GaAs (F-43m), Sn solute atom at an Ga lattice site, coherent TB on (111),, rotational twin, q = +1, referenced to the corresponding bulk site on the polar fault's low-energy side
functional: r2SCAN (VASP)
remark: not checked against measurements; uncertain by about 0.005 eV from the potential step across the fault
relative defect energy ΔE at a hexagonal (h) site 1.2 Å from the fault mid-plane towards the anion-polar face: -0.028 eV
E_seg (cubic stacking, 2.0 Å from the fault midplane toward the cation face): -0.015 eV
site energy at 4.5 Å from the fault center toward the anion face (cubic stacking): 0.002 eV
E_seg (cubic stacking, 5.3 Å from the fault midplane toward the cation face): -0.001 eV

SiC (P63mc), As_Si at the (4,4) quadruple Shockley stacking fault (4SSF) on (0001), 4H polytype, Zhdanov notation read towards the Si face, charge state +1, referenced to its bulk cubic site on the lower-energy side of the polar fault
functional: HSE06 on r2SCAN geometries (VASP)
remark: not checked against measurements; uncertain by about 0.01 eV from the potential step across the fault
relative defect energy ΔE at a hexagonal (h) site 0.9 Å from the fault mid-plane towards the anion-polar face: 0.132 eV
E_seg (cubic stacking, 1.6 Å from the fault midplane toward the cation face): 0.123 eV
site energy at 3.5 Å from the fault center toward the anion face (cubic stacking): 0.089 eV